## Ni2Mn3W(PO4)6 (P1)
r²SCAN+U results
ΔHf: -2.2 eV atom⁻¹

## KEuCr2O8 (C2/m)
r2SCAN results
Cr NQCC (absolute value): 3.99 MHz
highest-frequency Cr NQR line: 2.21 MHz